Calculated properties

formula, symmetry, method, theoretical absorption threshold measured from the band-gap energy [eV], optical absorption edge at 10 μm⁻¹ (direct transitions only) [eV], α_dir(589 nm) [per μm], "ideal solar cell efficiency η (thickness L = 0.5 μm, direct absorption) [%]"
Na₃Sr₃SbP₂, No. 189, r2SCAN+rVV10 shifted to the HSE06 gap, 0.47, 2.62, 2.4, 17.5
CaSbCl₆, No. 12, r2SCAN+rVV10 shifted to the HSE06 gap, 0.06, 0.96, 0.00, 11.6
NaHg₂IO₆, No. 148, r2SCAN shifted to the HSE06 gap, 0.98, 3.45, 0.00, 3.8
MnTiV₂O₆, No. 1, r2SCAN+U shifted to the HSE06 gap, 0.07, 2.56, 0.00, 14.9
C₈H₆ClN₃O₂S₄, No. 2, r2SCAN+rVV10 shifted to the HSE06 gap, 0.01, 2.20, 0.00, 16.4
Cu₂PuBr₆, No. 14, r2SCAN+rVV10 shifted to the HSE06 gap, 0.02, 1.40, 21, 32.6
VMoSe₄, No. 187, r2SCAN+rVV10 shifted to the HSE06 gap, 0.49, 1.46, 26, 3.9
Fe₄O₅F₃, No. 2, r2SCAN+U shifted to the HSE06 gap, 0.38, 1.75, 14, 21.9